Simulation summary

Within r2SCAN+rVV10, C18H10Cl2N2O4 (P2_1/c, #14) is found to have a conduction-band density-of-states effective mass of 7.9 m0, an effective density of states in the conduction band at 300 K of 5.6e+20 cm^-3, an energy of the next conduction band above the lowest one of 0.00 eV, an effective hole mass of 4.7 m0, a density of states effective mass of holes of 6.9 m0 and a VB effective density of states at 300 K of 4.6e+20 cm^-3. Ba3Mg2Cu2Sb4 (P-3m1, #164) was studied in r2SCAN+rVV10, where its conduction-band density-of-states effective mass equals 1.6 m0, its effective density of states in the conduction band at 300 K equals 5e+19 cm^-3, its energy of the next conduction band above the lowest one equals 0.04 eV, its effective hole mass equals 0.27 m0, its density of states effective mass of holes equals 0.61 m0 and its VB effective density of states at 300 K equals 1.2e+19 cm^-3. Within DFT (r2SCAN), BaSi6N8 (Imm2, #44) is found to have a conduction-band density-of-states effective mass of 2.0 m0, an effective density of states in the conduction band at 300 K of 7e+19 cm^-3, an energy of the next conduction band above the lowest one of 0.88 eV, an effective hole mass of 1.8 m0, a density of states effective mass of holes of 4.0 m0 and a VB effective density of states at 300 K of 2e+20 cm^-3. Within r2SCAN+rVV10, Li2(NH3)8Te2 (P-1, #2) is found to have a conduction-band density-of-states effective mass of 2.9 m0, an effective density of states in the conduction band at 300 K of 1.2e+20 cm^-3, an energy of the next conduction band above the lowest one of 1.55 eV, an effective hole mass of 13 m0, a density of states effective mass of holes of 13 m0 and a VB effective density of states at 300 K of 1.2e+21 cm^-3. Within DFT (r2SCAN), KCuFeSe2 (I-4m2, #119) is found to have a conduction-band density-of-states effective mass of 1.2 m0, an effective density of states in the conduction band at 300 K of 3.2e+19 cm^-3, an energy of the next same-spin conduction band above the lowest conduction band of 0.15 eV, an effective hole mass of 4.9 m0, a density of states effective mass of holes of 4.6 m0 and a VB effective density of states at 300 K of 2.5e+20 cm^-3. Within r2SCAN+rVV10, BaNiScSe3 (P-1) is found to have a conduction-band density-of-states effective mass of 4.2 m0, an effective density of states in the conduction band at 300 K of 2.2e+20 cm^-3, an energy of the next same-spin conduction band above the lowest conduction band of 0.01 eV, an effective hole mass of 1.2 m0, a density of states effective mass of holes of 2.2 m0 and a VB effective density of states at 300 K of 8.4e+19 cm^-3. Within DFT (r2SCAN), Sr2N2S (C2/c, #15) is found to have a conduction-band density-of-states effective mass of 1.6 m0, an effective density of states in the conduction band at 300 K of 4.8e+19 cm^-3, an energy of the next same-spin conduction band above the lowest conduction band of 0.04 eV, an effective hole mass of 3.0 m0, a density of states effective mass of holes of 4.8 m0 and a VB effective density of states at 300 K of 2.7e+20 cm^-3. Within r2SCAN+rVV10, Ba4SiAs4 (P4_2/nmc, #137) is found to have a conduction-band density-of-states effective mass of 0.81 m0, an effective density of states in the conduction band at 300 K of 1.8e+19 cm^-3, an energy of the next conduction band above the lowest one of 0.36 eV, an effective hole mass of 0.89 m0, a density of states effective mass of holes of 1.4 m0 and a VB effective density of states at 300 K of 4.1e+19 cm^-3. Within r2SCAN+rVV10, Cs2RbNpBr6 (P2_1/c, #14) is found to have a conduction-band density-of-states effective mass of 17 m0, an effective density of states in the conduction band at 300 K of 1.8e+21 cm^-3, an energy of the next same-spin conduction band above the lowest conduction band of 0.00 eV, a separation between the spin-up and spin-down conduction band minima of 0.78 eV, a density of states effective mass of holes of 13 m0 and a VB effective density of states at 300 K of 1.2e+21 cm^-3. Within DFT (r2SCAN), PdO2 (Pnnm, #58) is found to have a conduction-band density-of-states effective mass of 4.7 m0, an effective density of states in the conduction band at 300 K of 2.6e+20 cm^-3, an energy of the next conduction band above the lowest one of 0.00 eV, an effective hole mass of 1.5 m0, a density of states effective mass of holes of 2.7 m0 and a VB effective density of states at 300 K of 1.1e+20 cm^-3. Within DFT (r2SCAN), RbPb2F5 (Immm, #71) is found to have a conduction-band density-of-states effective mass of 1.1 m0, an effective density of states in the conduction band at 300 K of 2.8e+19 cm^-3, an energy of the next conduction band above the lowest one of 0.94 eV, an effective hole mass of 4.7 m0, a density of states effective mass of holes of 11 m0 and a VB effective density of states at 300 K of 8.7e+20 cm^-3. Within DFT (r2SCAN), SrIrSiO6 (P312) is found to have a conduction-band density-of-states effective mass of 2.3 m0, an effective density of states in the conduction band at 300 K of 8.5e+19 cm^-3, an energy of the next same-spin conduction band above the lowest conduction band of 0.49 eV, an effective hole mass of 14 m0, a density of states effective mass of holes of 10 m0 and a VB effective density of states at 300 K of 7.9e+20 cm^-3.